r2SCAN ΔSCF on r2SCAN+rVV10 geometries run on clean W(110) surface, W atom (in C4O4W; bonded to 4 C, and to 2 W of the surface) of the adsorbed product of the step W(CO)5* → W(CO)4* + CO* (earlier: W(CO)6 dissociates at its bond to CO), surface coverage 0.88 nm⁻² (remark: its lab check passed, but had no case like this; the product may have lower forms; less sure for a transition metal in a compound) finished: binding energy of the W 4f7/2 photoemission line (zero at the Fermi level, calibrated using one measured line) = 31.17 eV, ΔBE(W 4f7/2) vs. the substrate peak = -0.22 eV, W 4f7/2 XPS shift due to initial-state effects, measured from the substrate's own peak = -0.15 eV, final-state component of the W 4f7/2 CLS (referenced to the substrate line) = -0.07 eV